Sc2CSe in R3m, (11-20) surface, 9.5 Å film by DFT (r2SCAN) -> electron affinity 2.81 eV
Hf3N5Zr2 in Immm, #71 by revPBE (remark: doubtful: it includes the strain energy of another functional's geometry) -> formation energy -1.76 eV per atom